{"compound": "WC-type MoP", "system": "-1.6% equibiaxial strain in (0001)", "method": "PBE", "out-of-plane strain normal to (0001) [%]": 1.006}
{"compound": "Fe7NiN2", "space_group": "P4/mmm", "method": "SevenNet-l3i5 (machine-learned potential)", "atomic volume [Å³/atom]": 10.2}